{"compound": "hydroxylated (0001) surface of wurtzite ZnO with 5.6 bridging OH groups per nm²", "system": "Al atom (in C4H10Al; bonded to 2 C, and to 2 O of the surface) of reacted AlEt3 (split into C4H10Al (on O) and C2H5 (on Zn)), surface coverage 0.92 nm⁻²", "method": "r²SCAN ΔSCF on r²SCAN+rVV10 geometries", "remark": "its lab check passed, but had no case like this; the slab has an unscreened polarization field; the slab's own field lowers the top's lines by roughly 0.2 eV against the substrate's; its calibration, in a metal, may not carry over; other products may be lower", "EB(Al 2p3/2) (adsorbate-free surface E_vac = 0, calibrated to one experimental line) [eV]": 76.40}
{"compound": "H2O2 + Si(OH)3(OSiH3) reaction yielding H2O + Si(OH)2(OOH)(OSiH3) in water", "system": "un-ionized molecules at 1 M in pure water, without explicit solvation", "method": "PBE0-D3(BJ)/SMD//B3LYP-D4", "remark": "checked against only a few measurements", "ΔG_rxn at 25 °C [kJ/mol]": 26.4}
{"compound": "hydroxylated α-Al2O3(0001), with 15.3 bridging OH per nm²", "system": "band of the Al-O stretch of OH bonded to two Al (3 modes per cell) at the reacting site after the step O-SiMe3* + Al2Me6 → O-Al2Me5* + SiMe4 (earlier: SiMe3(NMe2) binds at O-H and loses NMe2 as HNMe2), 1.4 nm² cell", "method": "DFT-PBEsol", "remark": "such values missed their lab check in r2SCAN+rVV10; the product may have lower forms; less sure, as it couples to atoms that were held", "harmonic vibrational frequency (intensity-weighted average) [cm-1]": 657}
{"compound": "gaseous P(NMe2)", "system": "name: (dimethylamido)phosphorus", "method": "G0W0@ωB97X-D3(BJ)//ωB97X-D3(BJ)", "binding energy of the occupied level numbered 1 from the HOMO, degenerate sets counted once [eV]": 7.3, "binding energy of the occupied level numbered 2 from the HOMO, degenerate sets counted once [eV]": 10.5, "binding energy of the occupied level numbered 3 from the HOMO, degenerate sets counted once [eV]": 12.3, "binding energy of the occupied level numbered 4 from the HOMO, degenerate sets counted once [eV]": 13.8, "binding energy of the occupied level numbered 5 from the HOMO, degenerate sets counted once [eV]": 14.5, "binding energy of the occupied level numbered 6 from the HOMO, degenerate sets counted once [eV]": 15.1}
{"compound": "the reaction Co(CO)4* → Co(CO)3* + CO* on Co/Si-terminated CoSi(100) precovered with 20.5 Co per nm²", "system": "1.17 nm² cell", "method": "rev-vdW-DF2", "Co–C distance in the transition state, breaking bond [Å]": 2.32, "magnitude of the imaginary frequency at the transition state in the rigid-slab approximation [cm-1]": 94, "net Bader charge of the adsorbate at the transition state [e]": -1.54, "zero-point energy correction to the forward activation energy [eV]": -0.01}
{"compound": "4-layer GaS slab in the AbbA/CaaC/AbbA/BccB stacking order", "system": "stacking order: bottom → top, anions: uppercase", "method": "r²SCAN+rVV10", "vdW gap d_vdW between layers 1 and 2 from the bottom (atomic plane to atomic plane) [Å]": 3.183, "vdW gap d_vdW between layers 2 and 3 from the bottom (atomic plane to atomic plane) [Å]": 3.176, "vdW gap d_vdW between layers 3 and 4 from the bottom (atomic plane to atomic plane) [Å]": 3.182}
{"compound": "amorphous In-Ga-Zn oxide (In:Ga:Zn = 1:1:4)", "system": "O atom (bonded to 1 In, 1 Ga and 1 Zn; to 1 In, 2 Ga and 1 Zn without the defect; 2.70 Å from the defect) at an O vacancy (charge 0; the missing O was bonded to 1 In and 2 Zn; nearest metals Zn at 1.6 Å, Zn at 1.7 Å, In at 1.8 Å, Zn at 2.8 Å and In at 3.0 Å)", "method": "DFT-r2SCAN", "remark": "such values missed their lab check; a learned potential made the glass", "electric quadrupole coupling constant C_Q of the O-17 nucleus [MHz]": 4.19, "ηQ": 0.76}
{"compound": "SiH2CH3 adsorbed on the silicon-terminated (112) face of tetragonal WSi2 already covered with 8.0 chlorine atoms per square nanometer", "system": "1.24 nm² surface supercell", "method": "optB88-vdW//rev-vdW-DF2", "remark": "the same calculation in rev-vdW-DF2 missed its lab check on clean surfaces; the surface itself rearranges; the layer rearranges into a higher form than its reference, and a lower one may exist; an adsorbed state may be short-lived; the layer has a lower arrangement that the search missed; may include a further rebuilding of the surface", "change in adsorption energy relative to the clean surface (positive = weaker binding) [eV]": 0.66}
{"compound": "(101) surface of α-cristobalite SiO2 with a single-silanol density of 4.9 per nm²", "system": "one impact of a neutral 50 eV Ar atom, normal-incidence trajectory, lateral offset 0.60 Å from H (0.1 Å above top) and 1.31 Å from O (0.3 Å below top), T = 0 K, evaluated when the force on the projectile is greatest", "method": "r²SCAN+rVV10 on r²SCAN geometries", "remark": "not checked against measurements; one trajectory, not a mean", "potential energy referenced to the undisturbed surface and a distant projectile [eV]": 26.82}
{"compound": "amorphous InGaZnO4 (cooled at 270 K/ps)", "system": "Ga atom (with a share of the trapped electrons; neighbours O at 1.85 and 1.87 Å; H at 1.68 Å; nearest metal In at 2.62 Å; 1.59 Å from the defect) at an O vacancy with one H 2.7 Å away (charge -1; as H on metal; the missing O was bonded to 1 In, 1 Ga and 1 Zn; the metals nearest to the vacant site are In at 1.3 Å, Ga at 1.6 Å, Zn at 2.7 Å, In at 3.1 Å and Ga at 3.4 Å)", "method": "DFT-r2SCAN", "remark": "a learned potential made the glass; metals trap two of the electrons, and in HSE06 such forms are almost never as stable as charge +1", "defect-induced increase in the s-electron population of the atom's sphere": 0.17}
{"compound": "rutile TiO2", "space_group": "P42/mnm", "system": "Co on Ti's site, net spin 2 μB at charge +1 and 1 μB at charge 0", "method": "DD-r²SCAN", "remark": "one charge is never the lowest (negative U); the same atoms are lower as another defect; depends on the cell's size; from an extrapolated curve; such barriers missed their lab check, and real ones can be far lower", "Marcus-theory energy barrier to electron capture, initial charge +1 [eV]": 0.77}
{"compound": "cubic Y2O3", "space_group": "Ia-3", "system": "Al on Y's site, charge +2, spin 1, on the Y site with 6 O at a mean 2.28 Å, about C2 symmetry, nucleus: Y with 6 O at 2.22 to 2.43 Å, 2.24 Å from the atom with the most spin, mean of 2 alike", "method": "r²SCAN on HSE06 geometries", "Voronoi atomic spin population ρ [electrons]": -0.014}
{"compound": "the gas-phase dissociation CrCp(CO)2(NO)⁻ → Cr(CO)2(NO) + Cp⁻", "method": "ωB97M-V//ωB97X-D3(BJ)", "remark": "not checked against measurements; the double hybrid and the other functionals disagree; spin-contaminated", "energy of dissociation at 0 K [eV]": 3.07}
{"compound": "GaAlSb2", "space_group": "P-4m2", "system": "interstitial Mo, an ordered alloy", "method": "r²SCAN+rVV10", "remark": "the spin is unsure; a lower state may be missing", "unpaired-electron count n_unp at a net charge of +2": 2, "unpaired-electron count n_unp at a net charge of +1": 1, "unpaired-electron count n_unp at a net charge of 0": 0.0, "on-site magnetic moment of Mo in the +2 charge state, integrated over the PAW sphere [μ_B]": 1.43, "on-site magnetic moment of Mo in the +1 charge state, integrated over the PAW sphere [μ_B]": 0.69}
{"compound": "amorphous In-Ga-Zn oxide (In:Ga:Zn = 2:1:3)", "system": "In atom (bonded to 6 O at 2.07 to 2.42 Å), defect-free, quenched sample 7", "method": "LAK on r²SCAN geometries", "remark": "such values missed their lab check, which had only other elements; a learned potential made the glass; the sign means little, as η is near 1", "¹¹⁵In quadrupolar coupling constant C_Q [MHz]": 210}
{"compound": "atomic Cl adsorbed on Al-terminated D023-ZrAl3(110)", "method": "detailed balance with unit sticking on r²SCAN+rVV10//rev-vdW-DF2", "remark": "the same calculation in rev-vdW-DF2 missed its lab check on binding energies", "log10(kd/s⁻¹) for desorption at 200 °C": -29.8, "log10(kd/s⁻¹) for desorption at 300 °C": -22.1, "log10(kd/s⁻¹) for desorption at 400 °C": -16.7}